DFT results

With DFT-r2SCAN, we obtain for Y$_4$InGa [P2$_1$/m, #11] a number of electrons in occupied 4s states per Ga atom of 1.2, a centroid of the occupied Ga 4s PDOS (E$_F$ = 0) of -6.17 eV, a number of electrons in occupied 4p states per Ga atom of 2.6 and a centroid of the occupied Ga 4p PDOS (E$_F$ = 0) of -1.54 eV.
Calculations on La$_6$P$_2$Se$_3$S [C2/m, #12] with r²SCAN+rVV10 yield a number of electrons in occupied 5d states per La atom of 2.0, a number of electrons in occupied 4f states per La atom of 0.2, a centroid of the occupied La 4f PDOS (E$_F$ = 0) of -2.44 eV, a number of electrons in occupied 3p states per P atom of 3.7, a centroid of the occupied P 3p PDOS (E$_F$ = 0) of -2.71 eV and a number of electrons in occupied 4p states per Se atom of 4.5.
Calculations on Pb$_4$ScTa$_3$O$_{13}$ [R3m, #160] with DFT-r2SCAN yield a number of electrons in occupied 6s states per Pb atom of 1.8, a normalized first moment of the occupied Pb 6s projected density of states about the VBM of -5.51 eV, a number of electrons in occupied 6p states per Pb atom of 0.9, a normalized first moment of the occupied Pb 6p projected density of states about the VBM of -2.88 eV, a number of electrons in occupied 3d states per Sc atom of 1.1 and a normalized first moment of the occupied Sc 3d projected density of states about the VBM of -2.34 eV.
With DFT-r2SCAN, we obtain for Hf$_2$NbRu$_5$B$_2$ [P4/mbm, #127] a number of electrons in occupied 5d states per Hf atom of 2.8, a centroid of the occupied Hf 5d PDOS (E$_F$ = 0) of -2.64 eV, a number of electrons in occupied 4d states per Nb atom of 4.0, a centroid of the occupied Nb 4d PDOS (E$_F$ = 0) of -2.91 eV, a number of electrons in occupied 4d states per Ru atom of 7.2 and a centroid of the occupied Ru 4d PDOS (E$_F$ = 0) of -2.71 eV.
With DFT-r2SCAN, we obtain for Mg$_3$InSn$_2$ [C2/c, #15] a number of electrons in occupied 5s states per In atom of 1.5, a centroid of the occupied In 5s PDOS (E$_F$ = 0) of -5.54 eV, a number of electrons in occupied 5p states per In atom of 2.6, a centroid of the occupied In 5p PDOS (E$_F$ = 0) of -3.36 eV, a number of electrons in occupied 5s states per Sn atom of 1.7 and a centroid of the occupied Sn 5s PDOS (E$_F$ = 0) of -7.16 eV.
With DFT-r2SCAN, we obtain for CaGaNbO$_5$ [C2/c, #15] a number of electrons in occupied 4s states per Ga atom of 0.4, a normalized first moment of the occupied Ga 4s projected density of states about the VBM of -5.36 eV, a number of electrons in occupied 4p states per Ga atom of 0.8, a normalized first moment of the occupied Ga 4p projected density of states about the VBM of -3.17 eV, a number of electrons in occupied 4d states per Nb atom of 2.5 and a normalized first moment of the occupied Nb 4d projected density of states about the VBM of -3.49 eV.
Calculations on Mn5PdS8 [F-43m] with DFT-r2SCAN yield a number of electrons in occupied 3d states per Mn atom of 5.3, a centroid of the occupied Mn 3d PDOS (E$_F$ = 0) of -3.45 eV, a number of electrons in occupied 4d states per Pd atom of 9.0, a centroid of the occupied Pd 4d PDOS (E$_F$ = 0) of -2.84 eV, a number of electrons in occupied 3p states per S atom of 4.8 and a centroid of the occupied S 3p PDOS (E$_F$ = 0) of -3.84 eV.
Calculations on Rb$_2$Ag$_2$VTe$_4$ [C222, #21] with r²SCAN+rVV10 yield a number of electrons in occupied 5s states per Te atom of 1.8, a centroid of the occupied Te 5s PDOS (E$_F$ = 0) of -11.13 eV, a number of electrons in occupied 5p states per Te atom of 4.8 and a centroid of the occupied Te 5p PDOS (E$_F$ = 0) of -2.54 eV.